compound; space group; case; functional; remark; surface energy γ [J m-2]
(110) YMg4Ca5 surface; P4/mmm; 8.2 Å film; HSEsol; doubtful: it includes the strain energy of another functional's geometry; 0.61
AgAl; P4/mmm; (110) surface, 10.1 Å film; r2SCAN+SOC; doubtful: it includes the strain energy of another functional's geometry; 1.04